1. ZnO (P63mc) with Al on 6.25% of the Zn sites (2.6×10²¹ cm⁻³), periodic array of neutral dopants, at the undoped r2SCAN lattice, no spin-orbit coupling: r²SCAN (remark: not checked against measurements) doping-induced shift of the lowest VBM-derived level -0.607 eV, spectral weight in the lowest-energy level arising from valence band edge splitting 9 %, change in energy with doping of the next-to-lowest level arising from valence band edge splitting -0.042 eV, spectral weight (SW) of the second lowest of the levels split from the top of the valence band 75 %
2. Fd-3m silicon host with indium impurities at 3.12% occupancy of the Si site (1.5×10²¹ cm⁻³), neutral dopants in a periodic supercell, undoped r2SCAN lattice parameters, without SOC: LAK on r2SCAN geometries (remark: not checked against measurements) doping-induced shift of the lowest VBM-derived level -0.801 eV, spectral weight in the lowest-energy level arising from valence band edge splitting 17 %, change in energy with doping of the next-to-lowest level arising from valence band edge splitting 0.338 eV, spectral weight (SW) of the second lowest of the levels split from the top of the valence band 80 %
3. 4H-SiC:Al (P63mc, [Al] = 1.3×10²¹ cm⁻³, 2.78% of Si sites), neutral dopants periodically arranged on hexagonal sites (4 C neighbors, symmetry 3m), undoped lattice constants from r2SCAN, SOC omitted: LAK on r2SCAN geometries (remark: not checked against measurements; another form is close in energy, and other methods may prefer it) doping-induced shift of the lowest VBM-derived level -0.412 eV, spectral weight in the lowest-energy level arising from valence band edge splitting 10 %, change in energy with doping of the next-to-lowest level arising from valence band edge splitting 0.110 eV, spectral weight (SW) of the second lowest of the levels split from the top of the valence band 89 %
4. 2H-MoSe2 (P63/mmc) with a substitutional N_Se density of 6.7×10²⁰ cm⁻³ (2.08% of the Se sublattice), layered bulk, neutral dopants in a periodic supercell, undoped r2SCAN+rVV10 lattice parameters, without SOC: TASK on r2SCAN+rVV10 geometries (remark: not checked against measurements; its carriers are neither clearly free nor bound; the valence band edge is ill-defined) energy of the lowest minority-spin VBM-derived level relative to the undoped VBM -0.400 eV, minority-spin spectral weight carried by the lowest level arising from the splitting of the valence band maximum (VBM) 32 %, energy of the second-lowest minority-spin VBM-derived level relative to the undoped VBM 0.270 eV, minority-spin spectral weight of the second-lowest level of the split valence band edge 64 %
5. bulk InP (F-43m) in which 1.56% of the phosphorus sites are occupied by bismuth (impurity density 3.1×10²⁰ cm⁻³), non-SOC calculation, ordered array of charge-neutral dopants, undoped r2SCAN+rVV10 cell parameters: LAK on r2SCAN geometries (remark: not checked against measurements) doping-induced shift of the lowest VBM-derived level -0.240 eV, spectral weight in the lowest-energy level arising from valence band edge splitting 22 %, change in energy with doping of the next-to-lowest level arising from valence band edge splitting 0.110 eV, spectral weight (SW) of the second lowest of the levels split from the top of the valence band 76 %
6. GaN (P63mc) with Cd on 2.78% of the Ga sites (1.2×10²¹ cm⁻³), periodic array of neutral dopants, at the undoped r2SCAN lattice, no spin-orbit coupling: LAK on r2SCAN geometries (remark: not checked against measurements; its carriers are neither clearly free nor bound; the valence band edge is ill-defined) energy of the lowest minority-spin VBM-derived level relative to the undoped VBM -0.176 eV, minority-spin spectral weight carried by the lowest level arising from the splitting of the valence band maximum (VBM) 46 %, energy of the second-lowest minority-spin VBM-derived level relative to the undoped VBM 0.307 eV, minority-spin spectral weight of the second-lowest level of the split valence band edge 50 %
7. R3m InGaZnO4 with 6.25% of the O atoms replaced by H (3.1×10²¹ cm⁻³), crystal with Ga and Zn in separate layers, periodic array of neutral dopants, site beside 1 Ga and 3 Zn, at the undoped r2SCAN lattice, no spin-orbit coupling: HSE06 on r2SCAN geometries (remark: not checked against measurements) doping-induced shift of the lowest VBM-derived level -0.942 eV, spectral weight in the lowest-energy level arising from valence band edge splitting 9 %, change in energy with doping of the next-to-lowest level arising from valence band edge splitting -0.251 eV, spectral weight (SW) of the second lowest of the levels split from the top of the valence band 52 %
8. GaN (P63mc) with Ge on 1.39% of the N sites (6.1×10²⁰ cm⁻³), periodic array of neutral dopants, at the undoped r2SCAN lattice, no spin-orbit coupling: LAK on r2SCAN geometries (remark: not checked against measurements) energy of the lowest majority-spin VBM-derived level relative to the undoped VBM -0.065 eV, spectral weight carried by the lowest level split from the top of the valence band, for majority spin 76 %, shift due to doping of the second-lowest majority-spin level arising from the splitting of the valence band maximum (VBM) 0.747 eV, spectral weight of the second-lowest-energy component of the split valence band maximum in the majority-spin channel 15 %
9. Si-doped GaN (P63mc, 1.39% of N sites substituted, 6.1×10²⁰ cm⁻³), neutral dopants in a periodic supercell, undoped r2SCAN lattice parameters, without SOC: LAK on r2SCAN geometries (remark: not checked against measurements; the valence band edge is ill-defined) energy of the lowest majority-spin VBM-derived level relative to the undoped VBM -0.068 eV, spectral weight carried by the lowest level split from the top of the valence band, for majority spin 73 %, shift due to doping of the second-lowest majority-spin level arising from the splitting of the valence band maximum (VBM) 0.647 eV, spectral weight of the second-lowest-energy component of the split valence band maximum in the majority-spin channel 17 %
10. bulk InP (F-43m) in which 3.12% of the phosphorus sites are occupied by silicon (impurity density 6.1×10²⁰ cm⁻³), non-SOC calculation, ordered array of charge-neutral dopants, undoped r2SCAN+rVV10 cell parameters: HSE06 on r2SCAN geometries (remark: not checked against measurements) doping-induced shift of the lowest VBM-derived level -0.557 eV, spectral weight in the lowest-energy level arising from valence band edge splitting 10 %, change in energy with doping of the next-to-lowest level arising from valence band edge splitting 0.166 eV, spectral weight (SW) of the second lowest of the levels split from the top of the valence band 89 %
11. 2H polytype of MoSe2 (P63/mmc) with arsenic replacing 6.25% of the selenium (2.0×10²¹ dopant atoms per cm³), layered bulk, neutral dopants in a periodic supercell, undoped r2SCAN+rVV10 lattice parameters, without SOC: HSE06 on r2SCAN+rVV10 geometries (remark: not checked against measurements) doping-induced shift of the lowest VBM-derived level -0.553 eV, spectral weight in the lowest-energy level arising from valence band edge splitting 20 %, change in energy with doping of the next-to-lowest level arising from valence band edge splitting 0.385 eV, spectral weight (SW) of the second lowest of the levels split from the top of the valence band 77 %
12. ZnO (space group P63mc) doped with 2.6×10²¹ cm⁻³ S (6.25% of the O sublattice), neutral dopants in a periodic supercell, undoped r2SCAN lattice parameters, without SOC: LAK on r2SCAN geometries (remark: not checked against measurements) doping-induced shift of the lowest VBM-derived level -0.155 eV, spectral weight in the lowest-energy level arising from valence band edge splitting 33 %, change in energy with doping of the next-to-lowest level arising from valence band edge splitting 0.299 eV, spectral weight (SW) of the second lowest of the levels split from the top of the valence band 56 %